DFT results

gas-phase dissociation In(acac)⁺ → In + acac⁺ (rearranged), acac: acetylacetonato by ωB97M-V//ωB97X-D3(BJ) (remark: not checked against measurements) => energy change on dissociation at 0 K 4.31 eV
filled skutterudite BaPt$_4$Ge$_{12}$, r2SCAN-optimized geometry by DFT (r2SCAN) => average carrier speed at the Fermi level 4.57 ×10⁵ m/s
clean α-Al$_2$O$_3$(0001), reaction Al* + 3 HCl(g) + pyridine(g) → Al vacancy holding 3 H + AlCl3(py)(g) (py = pyridine) at a top Al atom (originally bonded to 3 O), 1.37 nm^2 surface supercell by ωB97M-V//r2SCAN+rVV10 (remark: not checked against measurements) => net reaction energy per atom removed -3.05 eV
gas-phase dissociative ionization e⁻ + SiMe2I → SiMeI⁺ + CH3 + 2 e⁻ by ωB97M-V//ωB97X-D3(BJ) (remark: not checked against measurements) => thermochemical threshold at 0 K 10.62 eV
the reaction Mo(Cp)* + H* → Mo* + CpH* on Si-terminated Mo3Si(110) by rev-vdW-DF2 (remark: this method missed its lab check; a lower minimum lies just before the saddle; only an estimate, as no saddle converged) => activation barrier from reactants adsorbed at infinite separation 2.78 eV
Al at the [1-210](20-21) STGB in hcp Ru (tilt axis [1-210], boundary plane (20-21)), 1 solute atom per 0.72 nm² by DFT (r2SCAN) (remark: not checked against measurements; the host has moments that may be an artifact) => surface segregation energy from a substitutional site in bulk Ru, solute left at its as-cleaved site (negative if bound) -1.16 eV
elementary step SiCl$_2$N(CH$_3$)$_2$* + * → N(CH$_3$)$_2$* + SiCl$_2$* on Si-terminated CoSi$_2$(111) by RPBE//rev-vdW-DF2 => E$_a$ from the adsorbed reactant 0.78 eV
rock salt Al0.75Sc0.25N with Ga on 25% of the cation sites, stress-free, one quasi-random Al24Sc12Ga12N48 cell by r2SCAN+rVV10 => mean atomic charge of Al from Bader analysis 2.53 e, mean atomic charge of Sc from Bader analysis 1.91 e, mean atomic charge of Ga from Bader analysis 1.73 e, mean atomic charge of N from Bader analysis -2.17 e
gaseous tetrakis(dimethylamido)molybdenum (Mo(NMe2)4), Mo atom (bonded to 4 N), isolated-molecule calculation by HSE06 ΔSCF on r2SCAN+rVV10 geometries (remark: its lab check passed, but lacked some of these elements; less sure for a transition metal in a compound) => core-level Mo 3d5/2 binding-energy shift (relative to Mo bonded to 6 C in gaseous hexacarbonylmolybdenum) -0.82 eV
zinc-blende Si$_{0.5}$Ge$_{0.5}$ [F-43m], substitutional platinum impurity at the silicon site (Pt$_\text{Si}$), alloy with ordered site occupancy, spin-only moment 1 μ_B at charge state -1, 0 μ_B at charge state -2 by DD-r2SCAN (remark: the same atoms are lower as another defect; the spin is unsure; such barriers missed their lab check, and real ones can be far lower) => classical electron-capture energy barrier from the crossing of the configuration-coordinate curves, initial charge -1 0.02 eV, E$_b$ (Marcus), electron capture, q = -1 0.03 eV, Marcus activation energy for hole capture by the defect in charge state -2 1.76 eV
β-Si$_3$N$_4$(0001) with 6.0 NH$_2$/nm² and 6.0 NH/nm², band of the skeletal bend at N bonded to two C and Si (mixed with the skeletal bend at Si bonded to C and three N; one mode per cell) at the reacting site after the step N-H* + SiMe2(NMe2)2 → N-SiMe(NMe2)2* + CH4, supercell cross-section 1.5 nm² by DFT (PBEsol) (remark: such values missed their lab check in r2SCAN+rVV10; the product may have lower forms) => ω$_{harm}$ 330 1/cm
electron-induced loss of a singly charged fluorine cation from gas-phase NbOF$_2$ leaving neutral NbOF and 2 free electrons by B2GP-PLYP-D3(BJ)//ωB97X-D3(BJ) (remark: not checked against measurements) => thermochemical threshold at 0 K 23.76 eV
the reaction MoOF4* → MoF4* + O* on Mo(321) by r2SCAN+rVV10//rev-vdW-DF2 (remark: this method puts whole depositions too far uphill) => reaction energy with each species adsorbed separately -1.14 eV
CuAu-ordered Ga$_{0.5}$Al$_{0.5}$As, substitutional tantalum impurity at the aluminum site (Ta$_\text{Al}$), atomically ordered alloy by r2SCAN with HSE06 band edges (remark: such peaks were too low in GaN) => peak emission energy E$_{em}$ for electron capture at charge +1 (if radiative) 0.91 eV
S–In pair (neutral atoms, isolated), lowest state identified, spin-unrestricted SCF by scalar-relativistic r2SCAN => mean-square total spin ⟨S²⟩ at a distance of 0.7 Å 0.75, mean-square total spin ⟨S²⟩ at a distance of 0.8 Å 0.75, mean-square total spin ⟨S²⟩ at a distance of 0.9 Å 0.75, mean-square total spin ⟨S²⟩ at a distance of 1 Å 0.76, mean-square total spin ⟨S²⟩ at a distance of 1.1 Å 0.76, mean-square total spin ⟨S²⟩ at a distance of 1.2 Å 0.76
electron-impact fragmentation of InH(NH$_2$)$_2$ gas into the positive ion InH(NH$_2$)⁺ and the negative ion NH$_2$⁻ by B2GP-PLYP-D3(BJ)//ωB97X-D3(BJ) (remark: not checked against measurements; a structure keeps a stray imaginary mode) => thermochemical threshold at 0 K 9.11 eV
ethylenediamine-assisted Si–O hydrolysis step in the aqueous etching of SiO$_2$ (modeled by the Si(OH)$_3$-OSi(OH)$_3$ cluster), plus 3 explicit H2O, etchant conc. 1 M, proceeding associatively by ωB97M-V/SMD//B3LYP-D4 (remark: this method missed its lab check) => Gibbs free energy barrier at 25 °C (largest rise from the reactants or any preceding minimum) 40.2 kJ/mol, log10 k (Eyring, per bond, k in s⁻¹, 25 °C, 1 M etchant) 5.7, per-bond log_10(k$_{TST}$/L mol⁻¹ s⁻¹) at 25 °C in the dilute limit 5.7
cubic NiAl [Pm-3m], substitutional silicon impurity at the nickel site (Si$_\text{Ni}$) by RPBE on r2SCAN geometries (remark: not checked against measurements) => E$_{sol}$(Si), μ_Si = E$_{bulk}$(Si), μ_Ni = E$_{bulk}$(Ni) 1.98 eV
monoclinic InGaZnO$_4$ [P2/m], indium vacancy defect neighboring gallium on the zinc site (Vac$_\text{In}$–Ga$_\text{Zn}$), Ga and Zn ordered in rows, charge -1, spin 1/2, on the In site with 6 O at a mean 2.19 Å, about Cs symmetry, nucleus: Zn with 5 O at 1.96 to 2.22 Å, 2.02 Å from the atom with the most spin by hybrid DFT (HSE06) (remark: the isotropic part lacks core polarization) => principal component of A(⁶⁷Zn) with the smallest absolute value -13.4 MHz, intermediate-magnitude principal value of the ⁶⁷Zn hyperfine tensor -18.9 MHz, largest-magnitude principal value of the ⁶⁷Zn hyperfine tensor -19.2 MHz
the reaction Cu(iPr-amd)* → Cu* + iPr-amd* on Al-terminated θ-CuAl2(001), iPr-amd: N,N'-diisopropylacetamidinate by rev-vdW-DF2 (remark: this method missed its lab check; the saddle has no imaginary mode on a rigid slab) => E$_a$ from the adsorbed reactant 0.62 eV, E$_a$,app (from the gas-phase reactant) -3.70 eV
the gas-phase dissociative ionization e⁻ + SiH3(NEt2) → SiH3⁺ + NEt2 + 2 e⁻ by PBE0-D3(BJ)//ωB97X-D3(BJ) (remark: not checked against measurements) => thermochemical threshold at 0 K 11.77 eV
aluminum on the zinc site with added hydrogen near the interface of a-HfO$_2$ on a-InGaZn$_4$O$_7$, 0.1 Å into the a-InGaZn$_4$O$_7$ from interface 1 by hybrid DFT (HSE06) (remark: one site in one model; not checked against measurements) => defect passivation energy, H$_2$ molecule reference, mid-gap Fermi level of amorphous InGaZn$_4$O$_7$ (negative = energy released) -1.81 eV
aqueous half-reaction [CeF5(H2O)2]⁻ + e⁻ ⇌ [CeF5]²⁻ + 2 H2O by LC-ωPBE-D3(BJ)/SMD//B3LYP-D4 with no outer waters and a literature proton hydration energy (remark: the same calculation in ωB97M-V/SMD missed its lab check; the method's mean absolute error on like measurements is 0.44 V) => standard electrode potential relative to the standard hydrogen electrode (SHE) 0.61 V
clean C54-TiSi$_2$(001), reaction H2 → H* + H*, simulation cell cross-section 1.57 nm² by r2SCAN+rVV10 (remark: the slab has a lower form) => H-H distance at the transition state, for a bond that the reaction breaks 1.29 Å, TS imaginary frequency (lower bound) 879 1/cm, zero-point correction to the TS energy referenced to the separated reactants 0.02 eV
amorphous oxide with a metal composition of In:Ga:Zn = 5:1:6, O atom (bonded to 1 In and 3 Zn at 1.97 to 2.19 Å), defect-free, melt-quenched sample 2 by DFT (r2SCAN) (remark: such values missed their lab check; a learned potential made the glass) => oxygen-17 quadrupolar coupling C_Q 2.81 MHz, quadrupolar asymmetry parameter η$_Q$ 0.71
sinoite (Si$_2$N$_2$O), nitrogen vacancy defect (Vac$_\text{N}$), total spin moment of 0 μB in the +3 charge state and 1 μB in the +2 charge state by DD-r2SCAN (remark: the same atoms are lower as another defect; one charge is never the lowest (negative U); one vibration describes it poorly; such values missed their lab check) => S (q = +3, from the q = +2 geometry) 49, energy of the effective phonon mode at charge +3, 1D configuration coordinate for the +3/+2 transition 42 meV, S (q = +2, from the q = +3 geometry) 72, energy of the effective phonon mode at charge +2, 1D configuration coordinate for the +3/+2 transition 38 meV, free-to-bound emission linewidth at 0 K (electron capture in charge state +3) 0.53 eV
OH adsorbed on the Al/Ir-terminated IrAl(110) surface by r2SCAN+rVV10//rev-vdW-DF2 (remark: the same calculation in rev-vdW-DF2 missed its lab check) => energy of formation from H$_2$O(g) and H$_2$(g) -0.68 eV
3C-SiC (F-43m) with P on 6.25% of the C sites (3.0×10²¹ cm⁻³), periodic array of neutral dopants, at the undoped r2SCAN lattice by DFT (r2SCAN) (remark: the same calculation in HSE06 missed its lab check) => relative shift in the optical (conductivity) effective mass caused by the spin–orbit interaction (undoped host, rigid-band model, matched electron concentration) 0.0 %
slab model of the orthorhombic Pca21 ZrO$_2$ (101) surface (free-standing, 8 cation layers), polar axis along c, clean surfaces by r2SCAN+rVV10 (remark: not checked against measurements; it may have no barrier to the lower form; only metastable) => ΔE$_{vac}$ (P+ surface minus P− surface) -1.68 eV
F-doped silicon oxide (SiOF) with 7 at.% F (amorphous Si$_{36}$F$_8$O$_{68}$ model), reaction Si-O + HCl → Si-Cl + H-O of one molecule with one Si-O bond, scission of a representative 1.6 Å bond, with 3 O and 1 F around the attacked silicon and 2 Si subtending 136° at the leaving oxygen by rev-vdW-DF2 on r2SCAN+rVV10 geometries (remark: the same calculation in r2SCAN+rVV10 missed its lab check on reaction energies; the glass is a bond-switching model) => product-state energy with the free molecule plus empty glass as the zero of energy (negative = more stable) 0.67 eV
monoclinic HfO$_2$, boron interstitial defect (B$_\text{i}$), net spin moment: 1 μB for charge -2, 0 μB for charge -3, metastable defect configuration for charge -3 by DD-r2SCAN (remark: one charge is never the lowest (negative U); such barriers missed their lab check, and real ones can be far lower) => classical electron-capture energy barrier from the crossing of the configuration-coordinate curves, initial charge -2 0.01 eV, E$_b$ (Marcus), electron capture, q = -2 0.01 eV
amorphous In-Zn oxide (In:Zn = 1:5), O atom (neighbours Zn at 1.98 Å (which has 3 O), Zn at 2.01 Å (4 O), In at 2.11 Å (4 O), Zn at 2.14 Å (5 O); 2.71 Å from the defect) at an O vacancy (charge +1; the missing O was bonded to 1 In and 4 Zn; nearest metals Zn at 2.0 Å, Zn at 2.0 Å, Zn at 2.0 Å, In at 2.5 Å and Zn at 2.7 Å) by DFT (r2SCAN) (remark: not checked against measurements; a learned potential made the glass; it may ionize in a larger cell; this form is never the stable one in HSE06) => A$_{iso}$(¹⁷O) -20.2 MHz, principal ¹⁷O hyperfine coupling constant of smallest magnitude -13.4 MHz, principal ¹⁷O HFCC (middle in magnitude) -13.5 MHz, ¹⁷O hyperfine tensor eigenvalue of greatest magnitude -33.6 MHz